formula	space group	system	theory	remark	result
Rb2TiBr4I2	C2/m	(010) surface, 15.0 Å film	N12-SX	-	ionisation energy 6.6 eV
orthorhombic W4Mo3CrC8	Amm2, orthorhombic	v(Mo)^× (site 3 of 3), 32-site supercell	r2SCAN meta-GGA	-	mean outward relaxation of the nearest neighbours around the defect 0.100 Å; max. displacement of host atoms 0.109 Å
orthorhombic PtNi6AgAl8	Cmmm, orthorhombic	v(Ni)^× (site 3 of 3), 32-site supercell	GAM	-	mean density of states in a window of roughly ±0.4 eV centred on EF 0.383 states/eV per atom
ScRu6P4	P-6m2	neutral Ru-on-P antisite (6-fold site), 33-atom cell, from the pure elements	HSE06 hybrid DFT	doubtful: it includes the strain energy of another functional's geometry	formation enthalpy 4.0 eV
tetragonal MoIr4Rh2Ga	P4/mmm, tetragonal	-	PET-MAD-S 1.6 (machine-learned potential)	-	average volume per atom 14 Å³ per atom
monoclinic In2Ga2BAs5	Cm, monoclinic	Te(As) (site 2 of 5), 1/15 substitution	HSE06 hybrid DFT	-	calculated largest Eg near the Fermi energy 0.626 eV; calculated gap between the highest occupied and lowest unoccupied levels 0.000 eV
tetragonal SrPbSe2	P4/mmm, tetragonal	(110) slab, film 15.4 angstroms in thickness	DFT (PBEsol)	-	electron affinity (EA) 3.4 eV
tetragonal Sc12FeAl3	P4/mmm, tetragonal	Zr(Sc) (site 2 of 5), 1/24 substitution	DFT-LDA	-	mean density of states in a window of roughly ±0.4 eV centred on EF 1.295 states/eV per atom; near-EF spin polarization -3.59 %; net magnetic moment of the simulation cell (spin only) 2.669 μ_B; largest atomic spin magnetic moment 2.072 μ_B
orthorhombic HBiSe2O6	Cmc21, orthorhombic	2D sheet, 2 monolayers	HSE06+D3(BJ)	-	calculated bandgap energy 4.2 eV
orthorhombic ordered GaTe0.5Se0.5	Pnma, orthorhombic	2D sheet, 1L	TASK	-	ionisation energy 5.6 eV
PdNi2Al3	P4/mmm	(101) surface, 5.5 Å film	HISS	-	calculated bandgap energy 0.0 eV
tetragonal CsRbNa2Se2	P4mm, tetragonal	Sr(Na), 1/8 substitution	DFT (PBEsol)	-	substitutional energy 0.2 eV